First-principles data

a Ga vacancy near the SiO2 interface on both polar faces of GaN (3.3 Å into the GaN from interface 1, the Ga face, (0001), of GaN against SiO2) was studied in TASK (remark: one site in one model; one charge is only metastable; the defect moves or rebonds away from this site; the same calculation in HSE06 missed its lab check), where its trap energy ET − EV for the +4/+3 transition, with respect to the GaN valence band equals -0.76 eV.
Within DFT-HSE06, an N vacancy complexed with H near the interface of coherently strained Al0.25Ga0.75N on GaN(0001) (1.0 Å into the Al0.25Ga0.75N from interface 1, the Ga face, (0001), of GaN against Al0.25Ga0.75N) (remark: one site in one model; a metastable level; the passivant doesn't stay bonded at the defect; its depth differs with its charge; this method missed its lab check) is found to have a trap energy ET − EV for the +4/+3 transition, with respect to the GaN valence band of 0.63 eV.
a Ga vacancy near the interface of pseudomorphic Al0.5Ga0.5N on GaN(0001) (3.6 Å into the GaN from interface 1, the Ga face, (0001), of GaN against Al0.5Ga0.5N, at a site bonded to 4 N) was studied in HISS (remark: one site in one model; a metastable level in HSE06; the defect moves or rebonds away from this site; the same calculation in HSE06 missed its lab check), where its trap energy ET − EV for the +3/+2 transition, with respect to the GaN valence band equals 1.40 eV.
Within TASK, a near-interface H interstitial at HfO2 on GaN(0001) (4.6 Å into the amorphous HfO2 from interface 2, the N face, (000-1), of GaN against HfO2, bonded to 1 O at charge +1, bonded to 3 Hf at charge -1) (remark: one site in one model; the same calculation in HSE06 missed its lab check) is found to have a trap energy ET − EV for the +1/-1 transition, with respect to the GaN valence band of 2.43 eV.
Within DFT-r2SCAN, the H-decorated V_O near the interface between Al2O3 and GaN(0001) (1.1 Å into the amorphous Al2O3 from interface 1, the Ga face, (0001), of GaN against Al2O3) (remark: one site in one model; a metastable level in HSE06; the passivant doesn't stay bonded at the defect; includes a wider rearrangement of the stack; the same calculation in HSE06 missed its lab check) is found to have a trap energy ET − EV for the +3/+2 transition, with respect to the GaN valence band of 1.69 eV.
a near-interface H interstitial at Si3N4 on GaN(1-100) (1.3 Å into the amorphous Si3N4 from interface 2, bonded to 1 N at charge +1, bonded to 1 Si at charge -1) was studied in TASK (remark: one site in one model; a metastable level in HSE06; the H stays a proton, with its electrons on the stack's own atoms; the same calculation in HSE06 missed its lab check), where its trap energy ET − EV for the 0/-1 transition, with respect to the GaN valence band equals 1.78 eV.
an O vacancy with 2 N in place of 2 O beside it near the interface of Al2SiO5 on GaN(0001) (0.8 Å into the amorphous Al2SiO5 from interface 1, the Ga face, (0001), of GaN against Al2SiO5) was studied in HISS (remark: one site in one model; a metastable level in HSE06; includes a wider rearrangement of the stack; its depth differs with its charge; the same calculation in HSE06 missed its lab check), where its trap energy ET − EV for the +1/0 transition, with respect to the GaN valence band equals 0.79 eV.